DFT results

DFT-PBEsol predicts that L12 Co₃Pt(111) surface (8.3 Å thick film) has a surface energy of 2.2 J/m^2.

DFT-PBE predicts that a (010) slab of Ge₂Sb₂Te₅ (GST) (No. 8) (12.2 Å thick film) has a mean NN distance of 2.798 Å, a film thickness measured between the outermost atomic centers of 9.881 Å and a minimum atomic pair distance r_min of 2.741 Å.

PBEsol+D3(BJ) predicts that CaSO₄ (calcium sulfate) (No. 216) has a computed energy gap of 5.5 eV.

DFT (LDA) predicts that rock-salt hafnium carbide(001) surface (No. 225) (9.2 Å thick film) has a DOS near EF (about ±0.2 eV) of 0.161 states/eV per atom.